InGaZnO4 (amorphous, low density, 4.75 g/cm³), O atom (bonded to 3 Ga at 1.85 to 1.91 Å), defect-free, quenched sample 5 by r2SCAN (remark: such values missed their lab check; a learned potential made the glass) => quadrupole coupling C_Q of ¹⁷O 2.53 MHz, field-gradient asymmetry η 0.73